Computed values

With HISS, we obtain for the point defect Te<sub>O</sub> in monoclinic HfO<sub>2</sub> in P2<sub>1</sub>/c (on the O site with 3 Hf neighbours at a mean 2.08 Å, net spin 1 μB at charge +3 and 0 μB at charge +2, in a metastable form at charge +3) (remark: it has rearranged away from the named sites; one charge is never the lowest (negative U); such values missed their lab check) a vertical emission energy if radiative (electron capture at charge +3) of 3.11 eV and a vertical photoionization energy (electron release from charge +2) of 5.26 eV.